Ag8Ga7BSe8S8 (#1) by r2SCANh -> calculated band gap 1.98 eV